{"compound": "amorphous In-Ga-Zn oxide (In:Ga:Zn = 3:1:1)", "system": "15 O atoms (those within 4 Å of the defect) at an O vacancy holding one H (charge -1; as H on metal; the missing O was bonded to 2 In, 1 Ga and 1 Zn; nearest metals Zn at 2.0 Å, Ga at 2.1 Å, In at 2.3 Å, In at 2.5 Å and In at 3.2 Å)", "method": "DFT (r2SCAN)", "remark": "not checked against measurements; a learned potential made the glass; it may ionize in a larger cell; metals trap two of the electrons, and in HSE06 such forms are almost never as stable as charge +1; without the cell's charged background, about 0.2 eV higher per unit of positive charge", "average initial-state O 1s core-level binding energy shift relative to the same atoms in the defect-free structure [eV]": -0.09}
{"compound": "baddeleyite-type HfO2", "system": "vacancy–W defect pair (V_O–W_Hf), O site with Hf coordination number 3 and average bond distance 2.08 Å, supercell moment 3 μB for charge -1, 2 μB for charge -2", "method": "HISS", "remark": "the spin is unsure", "configuration coordinate displacement ΔQ for the -1/-2 transition [amu^½ Å]": 3.16, "peak atomic displacement for the -1/-2 charge-state pair [angstrom]": 0.19}
{"compound": "TS1 for HF-induced cleavage of the Si-Si bond of the Si cluster model SiH2(SiH3)-SiH3 in water", "system": "2 further explicit waters, etchant at 1 mol/L, associative path; at this point: Si-F forms and 2 H transfers", "method": "ωB97M-V/SMD//B3LYP-D4", "Wiberg bond order between the central Si and the leaving Si": 0.96, "q_IAO(central Si) [e]": 0.57, "q_IAO(leaving Si) [e]": 0.31, "Si-F WBO (bond being formed)": 0.34}
{"compound": "reaction N2O* → N2* + O* on Ru(0001) precovered with 1.3 hfac per nm²", "system": "1.59 nm² cell, hfac: hexafluoroacetylacetonate", "method": "RPBE//rev-vdW-DF2", "E_TS − E_IS, with the adsorbed reactant as initial state [eV]": 0.21, "reverse reaction barrier with respect to separately adsorbed products [eV]": 3.33, "transition-state level on the energy profile, with the gas-phase reactant as zero [eV]": 0.10}
{"compound": "bare wurtzite ZnO(10-10)", "system": "ordered monolayer of the phosphonic acid C12H11O3P (R-PO(OH)2 → RPO3H* + H*, R = biphenyl-4-yl, H* on a surface anion)", "method": "BEEF-vdW on rev-vdW-DF2 geometries", "remark": "this kind of calculation missed its lab check; at one density or more, protons moved, so the layer isn't quite the equation's product", "grafting density giving the lowest per-molecule energy (of 2.39, 2.98 and 3.98) [molecules/nm²]": 2.98}
{"compound": "free-standing (011) slab of polar orthorhombic (Pca21) ZrO2 with 8 cation layers", "system": "polar axis: c, cell: 1x2 (76 Å²), positive face: F⁻ added, negative face: F replaces O, 3 of each per cell", "method": "LDA on r²SCAN+rVV10 geometries", "remark": "not checked against measurements; includes the effect of the field from its faces' net charge; the bare film is only metastable; it may have no barrier to the lower form; only metastable", "ΔE per added surface charge pair vs. the bare slab (HF consumed, H2O released, ΔE < 0 is favorable) [eV]": -3.270}
{"compound": "(001) surface of SnF4", "system": "reaction Sn* + DME(g) → Sn(DME)* (DME = 1,2-dimethoxyethane) at a top Sn atom (originally bonded to 6 F), lateral cell area of 1.65 nm²", "method": "ωB97M-V//r²SCAN+rVV10", "remark": "not checked against measurements", "energy change on ligand uptake [eV]": -1.30}
{"compound": "Ta4N5", "space_group": "I4/m", "system": "fluorine trapped by the nitrogen vacancy, most favorable of the nonequivalent N sites, F surrounded by 4 Ta and 12 N atoms", "method": "PBEsol on rescaled r²SCAN geometries", "remark": "not checked against measurements; includes the vacancy's move to another kind of site", "interstitial F–vacancy binding energy without zero-point correction (positive = attractive) [eV]": 3.27, "trapping energy of interstitial fluorine at the vacancy (positive if trapping is favourable, including r2SCAN zero-point energy) [eV]": 3.30}
{"compound": "hydrogen transfer from adsorbed CH3CH2CH2CH to the Si-terminated (10-11) surface of hexagonal MoSi2 to form adsorbed CH3CH2CH2C", "method": "harmonic transition-state theory on rev-vdW-DF2", "remark": "this method missed its lab check on barriers", "decadic logarithm of the forward rate coefficient in s⁻¹ at 200 °C": 5.9, "decadic logarithm of the forward rate coefficient in s⁻¹ at 300 °C": 7.2, "decadic logarithm of the forward rate coefficient in s⁻¹ at 400 °C": 8.0, "log10 k_b (s⁻¹ per site, unit coverages) at 300 °C": 8.0}
{"compound": "Re", "space_group": "P63/mmc", "system": "K diffusion by exchange with a vacancy, Re-site substitutional–vacancy pair, vacancy also on the Re site", "method": "optB86b-vdW on r²SCAN geometries", "remark": "not checked against measurements", "migration energy for three-dimensional diffusion [eV]": 2.35, "E_saddle,max (solute hops) − E_min (solute–vacancy pair) [eV]": 2.35}
{"compound": "transition state in the aqueous oxidation of the Ge-H bond of GeH2(SiH3)-H (a cluster model of SiGe) by H2O2 with F⁻", "system": "3 further explicit waters, etchant at 1 mol/L, its parts already together, one-step oxidation; at this point: Ge-O forms, H-O forms, Ge-H breaks, O-O breaks and H transfer", "method": "ωB97M-V/SMD//B3LYP-D4", "remark": "probably too high, as this functional overestimates saddles with a long O-O bond", "Ge–H(leaving group) Wiberg bond index": 0.59, "q_IAO(central Ge) [e]": 0.29, "q_IAO(leaving H) [e]": 0.06, "Ge-O WBO (bond being formed)": 0.14}
{"compound": "surface reaction of acac ligands with adsorbed N2H4 to adsorbed Hacac and NH2NH on Rh(100)", "system": "Hacac: acetylacetone (enol), acac: acetylacetonate", "method": "RPBE//rev-vdW-DF2", "remark": "a lower minimum lies just before the saddle", "E_a relative to separately adsorbed reactants [eV]": 0.57}